Relaxed structures from a DFT study of a free-standing (101) film of 7 cation layers cut from polar orthorhombic (Pca21) Hf0.5Zr0.5O2; polar axis c, Hf and Zr in alternate planes, bare

They can include metastable forms, forms that only their symmetry keeps from distorting, and reference structures, such as a clean host or a free molecule. Many lattices were held, and may come from another functional. Learned potentials proposed many of the starting structures, and made any amorphous part.

A film (7 Hf, 28 O and 7 Zr atoms), relaxed in r2SCAN+rVV10:
42
Lattice="5.0387 0 0 0 7.3042 0 0 0 25.8" pbc="T T F"
O 4.489 2.83 7.003
O 2.281 5.705 7.146
O 2.011 1.957 7.25
Hf 1.245 0.096 7.527
Zr 0.93 3.994 7.511
O 4.882 5.836 7.557
Zr 3.538 2.144 8.71
O 0.056 0.84 8.959
O 2.332 3.923 9.011
Hf 3.533 5.585 9.045
O 2.487 0.094 9.102
O 4.881 3.821 9.349
O 4.697 6.172 10.605
O 2.641 2.126 10.699
Zr 1.107 0.266 10.883
Hf 1.307 3.681 10.994
O 2.273 5.536 10.961
O 0.166 2.003 11.361
O 2.404 0.333 12.494
O 0.122 4.341 12.581
Zr 3.638 5.674 12.561
Hf 3.697 1.914 12.739
O 2.552 3.616 12.819
O 4.923 7.296 12.879
O 0.098 2.224 14.233
O 2.431 5.773 14.197
Hf 1.244 0.09 14.39
O 2.697 1.576 14.636
Zr 1.216 4.007 14.553
O 0.059 5.645 14.982
O 2.691 3.898 16.112
Zr 3.949 1.874 16.195
O 0.613 0.669 16.293
O 0.206 3.534 16.519
O 3.139 7.142 16.715
Hf 4.087 5.369 16.879
O 2.95 2.023 17.907
Zr 1.574 0.347 18.022
Hf 1.663 3.622 18.007
O 0.699 5.724 18.02
O 3.134 4.834 18.548
O 0.695 1.929 18.797

A film (7 Hf, 28 O and 7 Zr atoms), relaxed in r2SCAN+rVV10:
42
Lattice="5.0387 0 0 0 7.3042 0 0 0 26.2" pbc="T T F"
O 1.732 5.754 7.01
O 4.334 2.775 7.373
O 1.767 1.893 7.803
Zr 0.776 4.058 7.791
Hf 0.95 7.303 7.936
O 4.555 5.736 8.014
Zr 3.364 2.216 9.053
O 2.22 4.171 9.284
O 4.622 0.579 9.462
O 2.084 7.09 9.565
O 4.754 3.753 9.722
Hf 3.608 5.697 9.763
O 2.281 2.153 10.927
O 0.038 5.863 11.149
Hf 1.099 3.814 11.269
Zr 1.021 0.421 11.372
O 2.596 5.237 11.601
O 4.967 2.065 11.78
O 2.377 0.368 12.94
O 0.299 4.239 13.155
Zr 3.761 5.506 13.243
O 4.931 7.254 13.316
Hf 3.769 1.834 13.406
O 2.764 3.523 13.626
O 0.262 2.081 14.779
O 2.449 5.754 14.777
Hf 1.252 0.057 14.863
Zr 1.275 3.957 15.079
O 2.884 1.294 15.277
O 0.013 5.581 15.424
O 2.744 3.778 16.667
O 0.7 0.511 16.81
Zr 4.047 1.748 16.867
O 0.26 3.463 17.01
Hf 4.128 5.256 17.416
O 3.267 7.054 17.442
O 2.942 1.925 18.513
Hf 1.693 3.54 18.522
O 0.763 5.593 18.548
Zr 1.596 0.238 18.566
O 3.207 4.689 19.086
O 0.604 1.83 19.19
